Calculated properties

crystal	method	breaking Si-Cl bond distance at the TS [angstrom]	abs(ν_imag) at the TS, rigid slab [cm-1]	q_ads(TS), net Bader charge [e]	zero-point vibrational energy correction to the forward reaction barrier [eV]
the reaction SiCl2CH3* → SiClCH3* + Cl* on Ni/Si-terminated NiSi(010) (axes b < a < c)	rev-vdW-DF2	2.55	139	-0.56	-0.03